Calculated properties

Q: What does r2SCAN+rVV10 with HSE06 band edges give for Ag(001) deposited on bixbyite-type Y2O3(110)?
A: The electron barrier is 2.69 eV.